{"compound": "InRu3Zr2", "space_group": "P4/mmm, #123", "system": "neutral missing Zr atom (V_{Zr}), 24-atom cell", "method": "r2SCAN+D3(BJ)-ATM", "D(E) averaged from about 0.4 eV below to about 0.4 eV above EF [states/eV per atom]": 0.649}
{"compound": "B3Ni7", "space_group": "P6_3mc, #186", "system": "neutral missing Ni atom (V_{Ni}) (site 1 of 3), 40-atom cell", "method": "DFT-PBEsol", "D(E) averaged from about 0.4 eV below to about 0.4 eV above EF [states/eV per atom]": 0.608}
{"compound": "InScTe2", "space_group": "R3m, #160", "method": "HISS", "D(E) averaged from about 0.4 eV below to about 0.4 eV above EF [states/eV per atom]": 0.136}
{"compound": "Hf4Pt3Au", "space_group": "Pm", "system": "Pd substituting for Au, 1 in 4", "method": "AM05", "D(E) averaged from about 0.4 eV below to about 0.4 eV above EF [states/eV per atom]": 0.670}
{"compound": "AuGa2Zr", "space_group": "P4/mmm, #123", "system": "Ga-site Cd (Cd_{Ga}), 1 in 16", "method": "DFT-PBEsol", "D(E) averaged from about 0.4 eV below to about 0.4 eV above EF [states/eV per atom]": 0.393}
{"compound": "CaLa5", "space_group": "P4/mmm, #123", "method": "optB88-vdW", "D(E) averaged from about 0.4 eV below to about 0.4 eV above EF [states/eV per atom]": 1.643}
{"compound": "C6Hf3NbTa2", "space_group": "P3m1, #156", "system": "Ta-site vanadium (site 1 of 2), 1 in 6", "method": "DFT-HSE06", "D(E) averaged from about 0.4 eV below to about 0.4 eV above EF [states/eV per atom]": 0.205}
{"compound": "Au2Mg7Pt2", "space_group": "Imm2, #44", "system": "Mg-site Li (Li_{Mg}) (next to 1 Au, 8 Mg and 3 Pt), 4.76% Li", "method": "DFT-PBEsol", "D(E) averaged from about 0.4 eV below to about 0.4 eV above EF [states/eV per atom]": 0.328}
{"compound": "Ni12SbSn3", "space_group": "P4/mmm, #123", "method": "SOGGA", "D(E) averaged from about 0.4 eV below to about 0.4 eV above EF [states/eV per atom]": 0.629}
{"compound": "Al3Cu2", "space_group": "P-3m1, #164", "method": "vdW-DF2", "D(E) averaged from about 0.4 eV below to about 0.4 eV above EF [states/eV per atom]": 0.273}
{"compound": "4H-Ag", "space_group": "P63/mmc", "system": "Ni substituting for Ag (site 1 of 2), 1 in 36", "method": "DFT-r2SCAN", "D(E) averaged from about 0.4 eV below to about 0.4 eV above EF [states/eV per atom]": 0.292}
{"compound": "CMoNTi", "space_group": "P3, #143", "system": "neutral missing N atom (V_{N}), 36-atom cell", "method": "HSE03", "D(E) averaged from about 0.4 eV below to about 0.4 eV above EF [states/eV per atom]": 0.313}
{"compound": "cubic O3Re", "system": "O-site N (N_{O}), 8.33% N", "method": "DFT-r2SCAN", "D(E) averaged from about 0.4 eV below to about 0.4 eV above EF [states/eV per atom]": 0.192}
{"compound": "CuPd2Sn", "space_group": "P4/mmm, #123", "system": "neutral missing Pd atom (V_{Pd}) (next to 4 Cu, 4 Pd and 4 Sn), 32-atom cell", "method": "DFT-HSE06", "D(E) averaged from about 0.4 eV below to about 0.4 eV above EF [states/eV per atom]": 0.375}
{"compound": "B2Rh5Sc2V", "space_group": "P4/mbm, #127", "method": "HSEsol", "D(E) averaged from about 0.4 eV below to about 0.4 eV above EF [states/eV per atom]": 0.183, "electron spin polarization in an energy window around EF [%]": 18.74, "maximum local spin moment [μB]": 1.670}
{"compound": "La3Pt7Rh2", "space_group": "C2/m, #12", "system": "neutral missing Rh atom (V_{Rh}), 36-atom cell", "method": "DFT-r2SCAN", "D(E) averaged from about 0.4 eV below to about 0.4 eV above EF [states/eV per atom]": 0.678}
{"compound": "PtS2SnTe2", "space_group": "Imm2, #44", "method": "HSE03", "remark": "doubtful: the average over energy may be far from the value at the Fermi level itself, and can even change the other way", "D(E) averaged from about 0.4 eV below to about 0.4 eV above EF [states/eV per atom]": 0.091}
{"compound": "LaPt2Zn2", "space_group": "P4/mmm, #123", "system": "neutral native Zn interstitial (Zn_{i}), 30-atom cell", "method": "HSEsol", "D(E) averaged from about 0.4 eV below to about 0.4 eV above EF [states/eV per atom]": 0.390}
{"compound": "Ca4InZn3", "space_group": "Fmmm, #69", "method": "DFT-r2SCAN", "D(E) averaged from about 0.4 eV below to about 0.4 eV above EF [states/eV per atom]": 0.566}
{"compound": "As2Rh5Y2", "space_group": "P4/mmm, #123", "system": "Rh-site Ni (Ni_{Rh}) (14-fold site), 1 in 20", "method": "DFT-PBEsol", "D(E) averaged from about 0.4 eV below to about 0.4 eV above EF [states/eV per atom]": 0.530}
{"compound": "B12Np", "space_group": "Fm-3m, #225", "method": "DFT-HSE06", "D(E) averaged from about 0.4 eV below to about 0.4 eV above EF [states/eV per atom]": 0.095, "electron spin polarization in an energy window around EF [%]": -11.06, "maximum local spin moment [μB]": 2.937}
{"compound": "AlCu3La2", "space_group": "P6_3/mmc, #194", "system": "neutral La-on-Al antisite defect (La_{Al}), 36-atom cell", "method": "DFT-HSE06", "D(E) averaged from about 0.4 eV below to about 0.4 eV above EF [states/eV per atom]": 0.495}
{"compound": "HfSc2MnRu2", "space_group": "I4/mmm", "method": "DFT-PBEsol", "D(E) averaged from about 0.4 eV below to about 0.4 eV above EF [states/eV per atom]": 0.764, "electron spin polarization in an energy window around EF [%]": -45.72, "maximum local spin moment [μB]": 2.280, "enthalpy of mixing ΔH_mix from the P4/mmm end members Sc3MnRu2 and Hf3MnRu2 [meV atom⁻¹]": 0.698}
{"compound": "AgEuP", "space_group": "P6_3/mmc, #194", "method": "DFT-PBEsol", "D(E) averaged from about 0.4 eV below to about 0.4 eV above EF [states/eV per atom]": 2.276, "electron spin polarization in an energy window around EF [%]": 97.32, "maximum local spin moment [μB]": 6.825}